Formula, Space group, Case, Theory, Result, experiment
Na₂MnIrO₆, "R3, #146", transition: Néel, "PBE+U linear response, Monte Carlo", Néel temperature by linear response 209 K, -
Ra₂PaSbO₆, "R3̄, #148", -, r2SCAN meta-GGA, density 8.52 g/cm³; energy above competing phases 120 meV/atom; cohesive energy 5.76 eV/atom, -
Li₁₇Sr₂, "R3̄m, #166", -, DFT (PBEsol), energy of formation 0.01 eV per atom, -
Li₅GdBi₃, "R3̄m, #166", -, DFT (PBE), density 6.35 g/cm³; energy above competing phases 57 meV/atom; cohesive energy 2.72 eV/atom; states at Fermi level 0.35 per eV per atom, -
RbIBr₂, "Pnma, #62", -, r²SCAN+rVV10, density 4.28 g/cm³; energy above competing phases -54 meV/atom; cohesive energy 2.40 eV/atom, density = 3.84 g/cm³ (orthorhombic)
SrRuRhSi₂, "I4̄m2, #119", -, r2SCAN meta-GGA, density 6.37 g/cm³; energy above competing phases -16 meV/atom; cohesive energy 5.45 eV/atom; states at Fermi level 0.40 per eV per atom, -
Li₂MnTeO₆, "P3̄1c, #163", -, "r²SCAN+U, at 300 K with vibrations", volume at 300 K with vibrations by r2SCAN+U 10.51 Å³ per atom, -
Hf₂SiS₆, "P3̄1m, #162", -, HSE06 hybrid DFT, calculated least direct gap 1.65 eV, -
K₂LiScP₂, "P4̄m2, #115", -, HSEsol, calculated band gap 2.37 eV, -
Ni₂SbP₃, "Pc, #7", -, r2SCAN meta-GGA, energy of formation -0.23 eV per atom, -
V₅B₂P, "I4/mcm, #140", -, DFT (PBE), shear modulus 191 GPa; Young's modulus 453 GPa, -
CsRhBr₃, "Pm3̄m, #221", -, r2SCAN meta-GGA, bulk modulus 35 GPa, -
Li₅PO, "C2/m, #12", -, r²SCAN+rVV10, calculated band gap 1.98 eV, -
LiRu₂Si₂, "I4/mmm, #139", -, r2SCAN meta-GGA, volume 15.7 Å³ per atom, -
Cs₄PtCN₂, "C2/m, #12", -, HSE06 hybrid DFT, calculated band gap 2.33 eV, -
CaMn₃Ge₄O₁₂, "Im3̄, #204", -, r2SCAN meta-GGA, largest atomic moment 4.16 μB; magnetisation 0.00 T; lead of parallel spins over the best other order -6 meV per magnetic atom, -